Simulation summary

## InB4N5 (space group I-4, No. 82)
SevenNet-l3i5 (machine-learned potential) results
bulk modulus: 256 GPa

## MnPt6Zn (space group P4/mmm, No. 123)
SCAN results
remark: doubtful: it includes the strain energy of another functional's geometry
formation energy: -0.49 eV per atom

## La2Cu2O5 (space group Pbam), +2.4% biaxial strain in the (001) plane, other dimensions held
r2SCAN meta-GGA results
density of states within about 0.4 eV of the Fermi level: 0.242 states/eV per atom
energy relative to the unstrained cell: 12.51 meV/atom
mean in-plane stress, positive in tension: 6.304 GPa

## Na2HCl (space group P4/mmm, No. 123)
DFT (PBEsol) results
elastic Debye temperature: 370.5 K

## α-TeVO4, +1.5% equibiaxial strain in (100)
DFT (PBEsol) results
net magnetic moment: 0.17 μB per atom

## B2AsN (space group R3m, No. 160)
HSE06 hybrid DFT results
formation energy: 0.05 eV per atom

## GaAl5As6 (space group Pmm2, No. 25), +1.2% equibiaxial strain in (001)
PET-OMAD-S (machine-learned potential) results
volume: 23.1 Å³ per atom

## alpha-Sn (space group Fd-3m)
DFT (PBEsol) results
density of states within about 0.2 eV of the Fermi level: 0.071 states/eV per atom

## TaNiPt (space group C2/m, No. 12)
r2SCAN meta-GGA results
lattice constant a: 4.695 Å
lattice constant b: 8.242 Å
lattice constant c: 9.155 Å
density: 16.30 g/cm³
mean distance to the nearest neighbour: 2.584 Å
β of the conventional cell: 90.26 °

## Ce2TiO6 (space group P-3m1)
DFT (PBEsol) results
volume: 11.8 Å³ per atom

## TiSnPtTe6 (space group Cm, No. 8), -2.4% equibiaxial strain in (010)
rev-vdW-DF2 results
density of states within about 0.2 eV of the Fermi level: 0.378 states/eV per atom
energy relative to the unstrained cell: 5.998 meV/atom
mean in-plane stress, positive in tension: -1.608 GPa

## CdAuF5 (space group P-1, No. 2), -1.5% equibiaxial strain in (001)
HSE06 hybrid DFT results
lattice constant a: 4.140 Å
lattice constant b: 5.209 Å
lattice constant c: 5.963 Å
density: 5.565 g/cm³
mean distance to the nearest neighbour: 1.962 Å
shortest distance from Au to its first shell of neighbours: 1.916 Å

## Li8Ge (space group I4/mmm, No. 139)
DFT (PBEsol) results
volume: 17.6 Å³ per atom

## HfMoVS6 (space group P312, No. 149)
r2SCAN+D3(BJ) results
remark: doubtful
density of states within about 0.2 eV of the Fermi level: 0.515 states/eV per atom

## CrAl3 (space group I4/mmm, No. 139), uniaxial strain ∥ [001]: -1%
MACE-MPA-0 (machine-learned potential) results
remark: not the ground state
energy relative to the unstrained cell: 0.493 meV/atom
uniaxial stress, positive in tension: -1.113 GPa

## TlCu2InCl6 (space group R-3)
DFT (PBEsol) results
calculated band gap: 1.20 eV

## arsenopyrite-type RhSb2, +2.4% strain along the [100] axis, no transverse cell relaxation
PET-MAD-S 1.6 (machine-learned potential) results
energy relative to the unstrained cell: 7.231 meV/atom
uniaxial stress, positive in tension: 4.277 GPa

## V3AlN2 (space group P6_3/mmc, No. 194)
r2SCAN meta-GGA results
volume: 10.6 Å³ per atom

## MoNiAg2Al6 (space group Amm2, No. 38)
PET-MAD-S 1.6 (machine-learned potential) results
volume: 15.0 Å³ per atom

## SnTaVS6 (space group P-31m, No. 162)
r2SCAN+D3(BJ) results
remark: not the ground state; doubtful
formation energy: -0.91 eV per atom

## Na2ZnBr4 (space group Cmmm, No. 65), +2% biaxial strain in (001), no Poisson relaxation
r2SCAN meta-GGA results
remark: doubtful
hole mass (harmonic mean over directions): 1.220 m_e

## CrMoIr2 (space group P2/m, No. 10)
DFT (PBEsol) results
calculated band gap: 0.00 eV

## Cs3Rb2CuBiSb (space group R3m, No. 160), at a pressure of 6 GPa
GLLB-SC results
mean electron effective mass: 0.49 electron masses

## PdPt3In4 (space group Im-3m, No. 229), uniaxial strain ∥ [110]: +0.75%
DFT (PBEsol) results
density of states within about 0.2 eV of the Fermi level: 0.349 states/eV per atom
energy relative to the unstrained cell: 0.142 meV/atom
uniaxial stress, positive in tension: 0.331 GPa

## C9H5N (space group P-1, No. 2)
DFT-LDA results
calculated band gap: 2.81 eV

## ordered Ge0.5Sn0.5O2 (space group C2, No. 5)
HSE06 hybrid DFT results
calculated smallest direct gap: 4.311 eV

## CaOF (space group C2/m, No. 12), +3.6% biaxial strain in (001), no Poisson relaxation
DFT-LDA results
mean electron effective mass: 1.03 electron masses

## Ag2ZnSiSSe3 (space group Cm, No. 8)
GAM results
mean electron effective mass: 0.13 electron masses

## LiLuS2 (space group R-3m, No. 166), -1.5% equibiaxial strain in (0001)
HSE06 hybrid DFT results
strain normal to the (0001) plane: 0.779 %

## BaSrLi2S2F2 (space group P4mm)
SevenNet-0 (machine-learned potential) results
volume: 19.2 Å³ per atom

## C6H14N2Te10 (space group P-1, No. 2), -2.4% strain along the [100] axis, no transverse cell relaxation
rVV10 results
mean distance to the nearest neighbour: 1.529 Å
shortest distance from H to its first shell of neighbours: 1.101 Å
longest distance from H to its first shell of neighbours: 1.742 Å

## Au7Cu2In2 (space group Immm, No. 71), +3% equibiaxial strain in (001)
SOGGA results
density of states within about 0.4 eV of the Fermi level: 0.325 states/eV per atom